Simulation summary

According to PBEsol+D3(BJ), cubic As1 Ba1 K1 [F4̄3m, #216] (remark: without LO-TO splitting) has an ω_max(Γ) of 141 cm^-1.
According to SevenNet-l3i5 (machine-learned potential), trigonal Nb2 Os1 [P3̄m1, #164] (remark: without LO-TO splitting) has an ω_max(Γ) of 198 cm^-1.
According to SevenNet-0 (machine-learned potential), hexagonal Hf2 N1 Se1 [P6₃/mmc, #194] (remark: without LO-TO splitting) has an ω_max(Γ) of 374 cm^-1.
At the r2SCAN meta-GGA level, Cu4TiTe4 [I-42m] (remark: without LO-TO splitting) shows an ω_max(Γ) of 281 cm^-1.
At the r2SCAN meta-GGA level, InGaSbN [P4/nmm] (remark: without LO-TO splitting) shows an ω_max(Γ) of 547 cm^-1.
At the MACE-MPA-0 (machine-learned potential) level, BAl4PSb4 [R3m] (remark: without LO-TO splitting) shows an ω_max(Γ) of 455 cm^-1.
At the r2SCAN+D3(BJ) level, triclinic Cl4 O1 W1 [P1̄, #2] (remark: without LO-TO splitting) shows an ω_max(Γ) of 1048 cm^-1.
At the r2SCAN+D3(BJ) level, tetragonal F4 O2 Rb2 Se1 [I4/m, #87] (lattice fixed to that of Rb₂TeO₂F₄) (remark: doubtful; without LO-TO splitting) shows an ω_max(Γ) of 858 cm^-1.